Task: estimate the AM05 result for SrCuSe2 (Cmcm).
Answer: mean density of states in a window of roughly ±0.2 eV centred on E_F 0.142 states/eV per atom